formula & symmetry & system & theory & remark & result \\
\hline
Fe adsorbed on free-standing single-layer 2H-MoS$_{2}$ & - & - & rev-vdW-DF2 & such values missed their lab check & E(0/-1) - E$_{VBM}$ 1.72 eV; E$_{CBM}$ - E(0/-1) 0.01 eV; CTL (0/-1) w.r.t. vacuum -4.44 eV \\
W atom occupying the N lattice site of a freestanding h-BN single layer & - & - & rev-vdW-DF2 & such values missed their lab check & E(+1/0) - E$_{VBM}$ 0.18 eV; CTL (+1/0) w.r.t. vacuum -5.80 eV; E(0/-1) - E$_{VBM}$ 3.01 eV; CTL (0/-1) w.r.t. vacuum -2.96 eV \\
GaInZnO$_{4}$ & R3m, No. 160 & arsenic at an interstitial site ($\mathrm{As_{i}}$) & r2SCAN with HSE06 band edges & a lower state may be missing; the guest may have taken a host atom's site; an unsure finite-size correction; the host's gap may be too narrow & E(+5/+3) - E$_{VBM}$ 1.44 eV; E$_{CBM}$ - E(+5/+3) 1.58 eV \\
bixbyite In$_{2}$O$_{3}$ & - & boron atom occupying an oxygen lattice site ($\mathrm{B_{O}}$) & r2SCAN with HSE06 band edges & an unsure finite-size correction; a charge may not be stable; the host's gap may be too narrow; the carriers probably lie mostly on the host's atoms & E(+5/+4) - E$_{VBM}$ 1.64 eV; E$_{CBM}$ - E(+5/+4) 0.96 eV; E(+4/+3) - E$_{VBM}$ 1.75 eV; E$_{CBM}$ - E(+4/+3) 0.86 eV \\
alpha-Al2O3 & R-3c & Se on O's site, net spin 0 μB at charge +6 and 1 μB at charge +5 & r2SCAN meta-GGA & it has rearranged away from the named sites; an unsure charge correction; one charge would lose its carrier to a band; this method missed its lab check & E(+6/+5) - E$_{VBM}$ -0.70 eV; E$_{CBM}$ - E(+6/+5) 7.85 eV \\
alpha-Si$_{3}$N$_{4}$ & P31c, No. 159 & bromine atom occupying a nitrogen lattice site ($\mathrm{Br_{N}}$), on the 6c site with 3 Si neighbours at a mean 1.73 Å & G0W0 from r2SCAN + r2SCAN relaxation energies & the host's gap may be too narrow; not converged with the cell's size; not checked against measurements & E(+2/0) - E$_{VBM}$ 3.26 eV; E(0/-1) - E$_{VBM}$ 4.01 eV; E(-1/-2) - E$_{VBM}$ 4.14 eV \\
zinc-blende InP & F-43m & interstitial Ru & HSE06 hybrid DFT & a lower state may be missing; less sure for a partly filled d or f shell; this method missed its lab check & E(+1/0) - E$_{VBM}$ 0.88 eV; E$_{CBM}$ - E(+1/0) 0.53 eV \\
AlN & - & niobium atom occupying an aluminum lattice site ($\mathrm{Nb_{Al}}$) & r2SCAN with HSE06 band edges & less sure for a partly filled d or f shell; the host's gap may be too narrow & E(+2/+1) - E$_{VBM}$ 2.91 eV; E$_{CBM}$ - E(+2/+1) 2.69 eV; E(+1/0) - E$_{VBM}$ 3.65 eV; E$_{CBM}$ - E(+1/0) 1.95 eV; E(0/-1) - E$_{VBM}$ 5.20 eV; E$_{CBM}$ - E(0/-1) 0.40 eV \\
an extra Mo atom in borosilicate glass with four B to 15 Si & - & mean over cells' lowest sites & PBEsol on r2SCAN geometries & not checked against measurements; the glass is a bond-switching model & E(+2/+1) - E$_{VBM}$ 1.91 eV; E(+1/0) - E$_{VBM}$ 3.11 eV \\
4H-SiC & P6$_{3}$mc, No. 186 & platinum at an interstitial site ($\mathrm{Pt_{i}}$), net spin 0 μB at charge 0 and 1 μB at charge -1 & DD-r2SCAN & - & E(0/-1) - E$_{VBM}$ 2.89 eV; E$_{CBM}$ - E(0/-1) 0.61 eV \\
tin atom replacing bismuth in a free-standing BiOCl monolayer & - & - & HSE06 hybrid DFT & such values missed their lab check & E(+1/-1) - E$_{VBM}$ 2.18 eV; E$_{CBM}$ - E(+1/-1) 1.59 eV; CTL (+1/-1) w.r.t. vacuum -6.00 eV \\
an adatom of F on free-standing monolayer 1T-ZrS2 & - & - & rev-vdW-DF2 & the same atoms are lower as another defect; such values missed their lab check & E(+1/-1) - E$_{VBM}$ -0.11 eV; E$_{CBM}$ - E(+1/-1) 1.25 eV; CTL (+1/-1) w.r.t. vacuum -6.70 eV \\